{"compound": "zinc-blende CdS", "space_group": "F-43m, no. 216", "system": "at p = 1 GPa", "experimental value": "CdS (P63mc) at ambient pressure: size of the birefringence = 0.018 (single crystal, at 650 nm)", "method": "GGA-PBE", "optical anisotropy Δn (ne − no)": 0.000}
{"compound": "SnFe6LiGe3", "space_group": "R3m, no. 160", "system": "biaxial ε∥ = -1.6%, (0001) plane", "method": "GGA-PBE", "electronic density of states near the Fermi level (within about 0.4 eV) [states/eV per atom]": 0.760, "spin polarisation of the electronic states near the Fermi level [%]": -37.01, "largest local spin magnetic moment μ_spin [μ_B]": 2.052, "strain-induced change in total energy [meV per atom]": 5.888, "⟨σ∥⟩ (tension positive) [GPa]": -4.157}
{"compound": "CaTiCd4Sb4", "space_group": "P2/m", "method": "PW91", "electronic density of states near the Fermi level (within about 0.2 eV) [states/eV per atom]": 0.409, "spin polarisation of the electronic states near the Fermi level [%]": 76.15, "largest local spin magnetic moment μ_spin [μ_B]": 1.391}
{"compound": "barium monoferrite (Fe2BaS4)", "space_group": "I4/m, no. 87", "system": "under biaxial strain of +2.4% in the (001) plane, other dimensions fixed", "method": "MACE-MPA-0 (machine-learned potential)", "strain-induced change in total energy [meV per atom]": 5.579, "⟨σ∥⟩ (tension positive) [GPa]": 1.658}